gas-phase dissociative ionization e⁻ + Zn(nPr) → Zn + nPr⁺ (rearranged) + 2 e⁻ / ωB97M-V//ωB97X-D3(BJ) (remark: not checked against measurements) / minimum energy thermochemically required for the reaction at 0 K: 7.54 eV
CCHCHO adsorbed on the Ir (111) facet / RPBE//rev-vdW-DF2 (remark: the same calculation in rev-vdW-DF2 missed its lab check) / ΔE<sub>f</sub> (vs. CH<sub>4</sub>(g), H<sub>2</sub>O(g), H<sub>2</sub>(g)): 4.43 eV
2H-molybdenum disulphide, Ni on the Mo site (Ni<sub>Mo</sub>) / r2SCAN+rVV10 with HSE06 band edges (remark: less sure for a partly filled d or f shell; a charge may not be stable; a lower state may be missing; this method missed its lab check) / (-2/-1) CTL above the VBM: 1.25 eV / (-2/-1) CTL below the CBM: 0.23 eV
bare RuAl(110) surface, surface Ru atom (bonded to 6 Al and 4 Ru, and to Cl and Al of the adsorbate; 0.1 Å above the adsorbate-free surface's top heavy atom; one of 2 alike) beside intact adsorbed AlMeCl2, coverage = 1.00/nm2 / RPBE ΔSCF on r2SCAN+rVV10 geometries (remark: its lab check passed, but had no case like this; at best metastable, as a reacted form is lower) / XPS chemical shift of Ru 3d5/2 from the substrate component: 0.13 eV
amorphous 3:1:2 indium-gallium-zinc oxide, O atom (bonded to 3 In and 1 Ga; 3.26 Å from the defect) at interstitial H (charge -1; as a hydroxyl; nearest metals In at 2.6 Å, In at 2.7 Å, In at 3.0 Å, In at 3.0 Å and In at 3.1 Å) / LAK on r2SCAN geometries (remark: such values missed their lab check; a learned potential made the glass; the structure isn't a minimum in HSE06; it may ionize in a larger cell; metals trap two of the electrons, and in HSE06 such forms are almost never as stable as charge +1; includes a lasting rearrangement of the glass) / oxygen-17 quadrupolar coupling C_Q: 3.21 MHz
cubic gallium(III) phosphide, O in an interstitial position (O<sub>i</sub>), defects of charge -2, ignoring scattering from mobile carriers / r2SCAN + T-matrix and Boltzmann transport (remark: this method missed its lab check on dopants that give free carriers; the defect's scattering is probably a little low) / lattice contribution to the thermal conductivity at 300 K with 1 × 10¹⁷ defects per cm³: 103 W/m-K / lattice thermal conductivity κ<sub>L</sub> (300 K, 1e18 defects/cm³): 99.9 W/m-K / κ<sub>lat</sub>(300 K) at a defect concentration of 1×10¹⁹ cm⁻³: 78.6 W/m-K / lattice thermal conductivity (LTC) with 1 × 10^20 defects/cm^3 at T = 300 K: 39.6 W/m-K / phononic thermal conductivity at 300 K with 1 × 10²¹ defects per cubic centimetre: 17.0 W/m-K
HfO<sub>2</sub> in the amorphous state, reaction Hf-O + HBr → Hf-Br + H-O of one molecule with one Hf-O bond, one typical site: 2.26 Å bond, attacked Hf with 7 O neighbors, leaving O with 4 Hf neighbors, angles to the bond 103°, 114° and 137° / r2SCAN+rVV10 (remark: a learned potential made the glass; other bonds change too; the molecule falls apart with no barrier; includes a lasting rearrangement of the glass) / ZPE(products) − ZPE(free reactant molecule) − ZPE(empty glass): 0.19 eV
aqueous conversion of [WO2(C2H3O2)(OH)2(H2O)]⁻ (distorted octahedral, singlet, ligand bound by 1 carboxyl O) to [WO2(C2H3O2)(OH)2]⁻ (octahedral, singlet, ligand bound by 2 carboxyl O), balanced by liquid water; ligand, in any protonation state: acetate / ωB97M-V/SMD//B3LYP-D4 with no outer waters (remark: not checked against measurements) / standard Gibbs free energy change at 25 °C: -7.2 kJ/mol
bare α-Al2O3(0001), surface Al atom (bonded to 5 O; 1.5 Å below the adsorbate-free surface's top heavy atom) beside reacted SiI4 (split into I3Si (on Al and O) and I (on Al)), coverage 0.73 per nm² / PBEsol ΔSCF on r2SCAN+rVV10 geometries (remark: its lab check passed, but had no case like this; its calibration, in a metal, may not carry over; other products may be lower) / BE(Al 2p3/2) relative to E<sub>vac</sub> of the surface prior to adsorption (single-line experimental calibration): 78.86 eV
amorphous InZnO_x (In/Zn = 5/1), O atom (bonded to 4 In at 2.16 to 2.34 Å), no defects, quench #1 / r2SCAN (remark: such values missed their lab check; a learned potential made the glass) / oxygen-17 quadrupolar coupling C_Q: 1.02 MHz / asymmetry η<sub>Q</sub> of the quadrupole coupling tensor: 0.85
dissociative ionization of gaseous PtS<sub>2</sub> into PtS + S⁺ + 2 e⁻ by electron impact / r2SCAN-D4//ωB97X-D3(BJ) (remark: not checked against measurements) / minimum energy thermochemically required for the reaction at 0 K: 14.19 eV
c-silicon, Fe in an interstitial position (Fe<sub>i</sub>), charge 0, spin 1, about Td symmetry, nucleus: Fe with 10 Si at 2.39 to 2.74 Å, part of the defect and with the most spin / r2SCAN on HSE06 geometries (remark: transition-metal guests' couplings missed their lab check; the orbital term is left out, and may be large) / A<sub>iso</sub>(⁵⁷Fe): -13.3 MHz / anisotropic ⁵⁷Fe hyperfine coupling constant b (A∥ = a + 2b): 0.00 MHz
reaction CHCHCHCHCCHC* + O* → CHCCHCHCCHC* + OH* on the Ru(10-11) surface / RPBE//rev-vdW-DF2 / ΔE‡ from the separately adsorbed reactants: 1.44 eV
elementary step CHOH* → COH* + H* on the Ru/Si-terminated (110) surface of RuSi in the CsCl structure type / rev-vdW-DF2 (remark: not checked against measurements) / reaction energy with each species adsorbed separately: 0.14 eV
the gas-phase reaction AlMe → Al + Me / a collision-limit estimate on ωB97M-V//PBE0-D3(BJ) (remark: not checked against measurements) / upper-limit estimate of log10(k<sub>∞</sub> / s⁻¹) at T = 200 °C: -17.7 / upper-limit estimate of log10(k<sub>∞</sub> / s⁻¹) at T = 300 °C: -11.8 / upper-limit estimate of log10(k<sub>∞</sub> / s⁻¹) at T = 400 °C: -7.6
bixbyite In2O3 (Ia-3), La on In's site, on the 24d site with 6 O neighbours at a mean 2.19 Å / HSE06 / lowest value of q among the stable charge states: 0.00 e
N vacancy in TiN(001)/a-ZrO<sub>2</sub>/TiN(001), in the interfacial atomic layer of the electrode at interface 1, 5 Ti nearest neighbours, areal density 8.6×10¹³ cm⁻² / HSE06 (remark: one site in one model; far spins add noise; not checked against measurements) / defect formation energy for electrons exchanged with the electrode Fermi level, with respect to N<sub>2</sub> molecules: 2.64 eV
pristine Mo(110), reaction Mo(NMe2)4 → Mo(NMe2)3* + NMe2* (Mo(NMe2)4 = tetrakis(dimethylamido)molybdenum) at a full inhibitor layer of bis(dimethylamino)dimethylsilane (bound by SiMe2(NMe2)2 → SiC6H17N2* + ½ H2; 2.0 per nm²), 1.54 nm² supercell, gas pressure 10 Pa / transition-state theory on optB88-vdW//r2SCAN+rVV10 (remark: not checked against measurements; a product has no bond to the surface, and might desorb; an unconfirmed saddle; its electronic state is in doubt; the inhibitors move aside, over an unknown barrier; the product can fall back, so it assumes a further step that takes 1 s; with estimated vibrations) / log10 of the net rate per site in s⁻¹ at 150 °C, ignoring competing reactions: -22.1 / log10 of the net rate per site in s⁻¹ at 250 °C, ignoring competing reactions: -21.1 / log10 of the net rate per site in s⁻¹ at 350 °C, ignoring competing reactions: -20.5
gaseous ZrCpBr, name: bromo(cyclopentadienyl)zirconium / PBE0-D3(BJ)//ωB97X-D3(BJ) (remark: not checked against measurements) / vertical IP: 6.36 eV / IP_ad: 6.33 eV / vertical electron affinity: 0.82 eV
gas-phase protolysis Ni(CH2CHCH2)Cp + HI → Ni(CH2CHCH2)I + CpH / ωB97M-V//ωB97X-D3(BJ) (remark: this method missed its lab check on transition metals' reaction enthalpies) / reaction enthalpy ΔH<sub>r</sub> (298 K): 25.7 kJ/mol / molar Gibbs energy change on reaction at 100 °C and a pressure of 1 bar: 9.6 kJ/mol / molar Gibbs energy change on reaction at 200 °C and a pressure of 1 bar: 5.6 kJ/mol / molar Gibbs energy change on reaction at 300 °C and a pressure of 1 bar: 1.8 kJ/mol / molar Gibbs energy change on reaction at 400 °C and a pressure of 1 bar: -1.8 kJ/mol
antiparallel bilayer of GaSe-type AlTe on InSe in AbbA CbbC stacking, stacking sequence read from the bottom up, capital letters denote anions, lattice-matched by strain / HSE06-D3(BJ) on r2SCAN+rVV10 geometries (remark: not checked against measurements) / electrostatic potential offset between vacuum plateaus (top minus bottom): 89.3 mV
IrCl2⁻ + Cl dissociation channel of electron attachment to an isolated IrCl3 molecule / ωB97M-V//ωB97X-D3(BJ) (remark: not checked against measurements) / minimum energy thermochemically required for the reaction at 0 K: -0.70 eV
amorphous InGaZnO<sub>4</sub> quenched at 270 K/ps, Zn atom (bonded to 4 O; 3.18 Å from the defect) at interstitial H (charge -1; as a hydroxyl; nearest metals Ga at 2.3 Å, Ga at 2.3 Å, Zn at 2.4 Å, Zn at 2.5 Å and In at 3.2 Å) / r2SCAN (remark: not checked against measurements; a learned potential made the glass; metals trap two of the electrons, and in HSE06 such forms are almost never as stable as charge +1; includes a lasting rearrangement of the glass; without the cell's charged background, about 0.2 eV higher per unit of positive charge; with the core hole its sign may differ) / initial-state Zn 1s core-level binding energy shift relative to the Zn average in the defect-free film: -0.20 eV / Zn 1s binding energy shift in the initial-state approximation, relative to the same atom without the defect: -0.74 eV
Cu<sub>2</sub>O(100) surface bearing 5.6 bridging OH groups per nm², representing the native oxide of copper, MoCl5 adsorbed on a full inhibitor layer of (dimethylamino)trimethylsilane (bound by SiMe3(NMe2) + H* → SiC3H9* + C2H7N; 2.8 per nm²), less one molecule per cell,, A = 1.43 nm² per cell / HSE06-D3(BJ)//r2SCAN+rVV10 (remark: not checked against measurements; its electronic state is in doubt) / adsorption energy for molecular (undissociated) adsorption, negative if favourable: -2.16 eV
monoclinic (P21/c) Hf<sub>0.5</sub>Zr<sub>0.5</sub>O<sub>2</sub> with Nb on 6.25% of cation sites and N on 3.12% of anion sites, zero pressure, one Hf<sub>15</sub>Zr<sub>15</sub>Nb<sub>2</sub>O<sub>62</sub>N<sub>2</sub> SQS / r2SCAN / ε<sub>r</sub>^S (static, mean): 19.6 / lowest principal static dielectric constant at constant strain: 16.1 / middle eigenvalue of the static dielectric tensor at fixed strain: 20.6 / ε<sub>max</sub>^S (static, largest principal value): 22.1
O–Si pair (neutral atoms, isolated), lowest electronic state found, head-on collision, vs. center-of-mass energy / scalar-relativistic PBE0 (remark: not checked against measurements) / classical turning point at 1000 eV: 0.3178 angstrom / classical turning point at 3000 eV: 0.1874 angstrom
alpha-quartz SiO2 (P3221), interstitial C, net spin 1 μB at charge +1 and 0 μB at charge 0 / HSE06 (remark: one charge is never the lowest (negative U); the same atoms are lower as another defect; such barriers missed their lab check, and real ones can be far lower) / classical hole capture barrier at charge 0 from the configuration coordinate diagram: 0.47 eV / ΔE<sub>b</sub> for h⁺ capture (Marcus), initial charge state 0: 0.34 eV
Rh<sub>5</sub>Si<sub>3</sub> (Pbam, orthorhombic), geometry optimized at the r²SCAN level, axis convention c < a < b / LAK / ballistic conductance per unit area across the (111) plane: 0.426 ×10¹⁵ S/m²
dissociative ionization of gaseous AlCl<sub>2</sub> into AlCl + Cl⁺ + 2 e⁻ by electron impact / PBE0-D3(BJ)//ωB97X-D3(BJ) (remark: not checked against measurements) / minimum energy thermochemically required for the reaction at 0 K: 16.08 eV
a shorted capacitor of tetragonal (P4mm) KNbO3 (001) between TiC(001) electrodes, 17 cation planes thick, ending in KO, rock-salt TiC strained to fit the film, abrupt single-domain model, at the interface that the polarization points away from / r2SCAN+rVV10 (remark: not checked against measurements; the electrode is strained by up to 8.1%) / areal density of contacts between oxygen in the film and titanium in the electrode: 6.3 per nm² / d<sub>min</sub>(O_film–Ti_electrode): 1.86 angstrom / mean contact distance between the film's oxygen and the electrode's titanium atoms: 1.86 angstrom / areal density of contacts between potassium in the film and titanium in the electrode: 31.7 per nm² / d<sub>min</sub>(K_film–Ti_electrode): 3.12 angstrom / mean contact distance between the film's potassium and the electrode's titanium atoms: 3.40 angstrom
Mg(NH<sub>2</sub>)<sub>2</sub> → Mg(NH<sub>2</sub>) + NH<sub>2</sub> (gas phase) / B2GP-PLYP-D3(BJ)//ωB97X-D3(BJ) (remark: not checked against measurements) / bond dissociation energy D_0: 3.55 eV
elementary step Al(C<sub>2</sub>H<sub>5</sub>)Cl* → AlCl* + C<sub>2</sub>H<sub>5</sub>* on Al-terminated γ-phase TiAl(110) / harmonic transition-state theory on RPBE//rev-vdW-DF2 / log10 k<sub>fwd</sub> (s⁻¹) at 200 °C: 7.6 / log10 k<sub>fwd</sub> (s⁻¹) at 300 °C: 8.4 / log10 k<sub>fwd</sub> (s⁻¹) at 400 °C: 8.9 / log10 of the backward rate constant in site⁻¹ s⁻¹ at 300 °C and unit coverages: 10.4